DFT results

Within r2SCAN on r2SCAN+rVV10 geometries, an F atom (bonded to Ta; F-Ta 1.87 Å; one of 4 alike) of intact adsorbed TaF5 on H-terminated Si(100)-(2×1) (one H per dimer atom) (surface coverage 0.85 nm⁻²) is found to have a ground-state Bader charge of F of -0.64 e.

A surface F atom (bonded to Si; 0.9 Å below the surface's top heavy atom; one of 7 alike) of α-quartz SiO2(0001) with 9.7 F per nm² was studied in r2SCAN on r2SCAN+rVV10 geometries, where its ground-state Bader charge of F equals -0.83 e and its Bader charge on F in the core-hole state, including the charge of the hole equals 0.00 e.